First-principles data

* ZrF4, neutral F monovacancy (VF) in a sheet, 40-atom supercell: optB88-vdW calculated widest gap near the Fermi level 5.665 eV, calculated gap between filled and empty levels 0.015 eV
* In2Al5P2As5 (space group Cm), Pb on the In site (PbIn) (next to 4 As), 1-in-6 replacement: r2SCAN substitution energy 1.7 eV
* ZrS (space group P4/nmm): r2SCAN+SOC density of states within about 0.2 eV of the Fermi level 0.621 states/eV per atom, mean Fermi velocity 5.048 10⁵ m/s
* MgZnMo2N4 (space group P-3m1), O substituting for N (next to 3 Mg and 3 Mo), 1 in 16: HSE06 substitution energy -0.7 eV
* Mg13Ag2 (space group P-1), Cu substituting for Ag, 1 in 6: r2SCAN mean distance from the doped site to its 9 nearest neighbours 2.861 Å, change in volume per atom -0.617 %
* Sn3TeSe8 (space group R-3m), sheet, 2 layers: PBEsol+D3 calculated band gap 0.2 eV
* In2BiO5 (space group C2/c): HSE06 (remark: doubtful: the cells may differ in a second way, such as a distortion that only some of them made, so their differences needn't come from the stated change) calculated band gap 0.0 eV
* Ge3Si2 (space group I41/amd): PET-OMat-S (machine-learned potential) volume 22 Å³ per atom
* rock-salt LaSb: PBEsol density of states within about 0.4 eV of the Fermi level 0.197 states/eV per atom
* CaCo4As2, film, in (100) orientation,, ~14 Å thick, indexed on the ordered crystal's axes, outermost As replaced by Sb: r2SCAN net magnetic moment 0.8 μB per atom
* monoclinic As2Se3 (space group P21/c), Te substituting for Se (site 1 of 3), 1 in 24: optPBE-vdW substitution energy 0.4 eV
* Hf2RuRh (space group Fm-3m), Pd substituting for Rh, 1 in 8: PBEsol density of states within about 0.4 eV of the Fermi level 0.718 states/eV per atom